First-principles data

| formula | space group | case | theory | calculated smallest direct gap [eV] |
|---|---|---|---|---|
| AsAl2BN4 | No. 6 | +1.5% (001) biaxial strain | r²SCAN+D3(BJ) | 2.716 |
| Ge2N2O | No. 36 | - | HSE06@PBE | 4.419 |
| KGe3P3 | Pmc21 | -1.2% biaxial strain in the (001) plane | DFT-LDA | 1.458 |
| strontium hafnium titanium oxide (Sr3HfTi2O9) | No. 123 | P = 12 GPa | DFT (PBEsol) | 2.183 |
| CdMg2Se3 | P-3m1 | - | hybrid DFT (HSE06) | 2.432 |
| Cs2BiAsO4 | No. 5 | in the Cs2BiSbO4 lattice | PBE+U | 2.334 |
| SnSi5Ge6 | No. 5 | -1% (010) biaxial strain | DFT (PBEsol) | 0.395 |
| magnesium zinc sulfide (Mg3ZnS4) | No. 187 | - | DFT (r2SCAN) | 2.219 |
| calcium strontium titanium oxide (CaSrTi2O6) | No. 38 | -3% (001) biaxial strain | PBE0 | 4.831 |
| NaCuTa2O6 | R3 | at 2 GPa | mBJ | 0.611 |
| Ba2SnO4 (barium orthostannate) | No. 139 | in the Ba2PbO4 lattice | HSE06@PBE | 3.795 |
| barium calcium zirconium oxide (BaCaZr2O6) | No. 123 | - | HSE06@PBE | 5.515 |